Simulation summary

At the DFT (r2SCAN) level, UPuN2 (R-3m) shows an imaginary part of the dielectric constant due to interband transitions at 3 eV of 6.6 and an imaginary part of the dielectric constant due to interband transitions at 5 eV of 8.9.
According to r²SCAN+rVV10, monoclinic Ba₆Bi₂PTe (P2₁/c, monoclinic) has a first-neighbor distance r(Ba–P) of 3.12 Å, a first-neighbor distance r(Ba–Te) of 3.38 Å and a first-neighbor distance r(Ba–Bi) of 3.55 Å.
At the DFT (r2SCAN) level, tetragonal Cr₂Ni₉Rh (P4/mmm, tetragonal) shows a formation energy of 0.04 eV/atom.
According to hybrid DFT (HSE06), monoclinic TlCdIBr₂ (P2₁/m, monoclinic) has a calculated lowest direct bandgap of 3.45 eV, a calculated energy gap including spin-orbit interaction of 3.13 eV and a calculated smallest direct gap including spin–orbit coupling (SOC) of 3.13 eV.